At the binary-encounter-Bethe (BEB) theory on Hartree-Fock orbitals with an ωB97M-V threshold level, gaseous SnMe3(GeH3) (name: (germyl)trimethyltin) (remark: this method missed its lab check) shows a peak value of the total electron ionisation cross-section Q_ion of 17.6 Å².